| Compound | Symmetry | System | Theory | V/N [A^3/atom] |
|---|---|---|---|---|
| WNbCSi | R3m | +1.2% biaxial strain in the (0001) plane | MACE-MPA-0 (machine-learned potential) | 13.5 |
| Cs2HgSe | Pm-3m | - | PBEsol | 39.9 |